Calculated properties

Crystal  System  Functional  Remark  Energy of solution with wurtzite ZnO as reactant and monoclinic HfO2 as product [eV per Zn]  Doping-induced change in the vacuum-level step (face with the higher undoped vacuum level minus face with the lower) [eV]
freestanding Hf0.5Zr0.5O2 membrane with (001) faces and 6 cation layers, derived from the monoclinic P21/c polymorph  Hf/Zr planar ordering, 2×1 surface supercell, bare, 1 Zn_Hf and 1 V_O per 53 Å² cell, dopants in the second cation layer at the face that was at the lower vacuum level before doping  r²SCAN on r²SCAN+rVV10 geometries  not checked against measurements  0.964  -0.51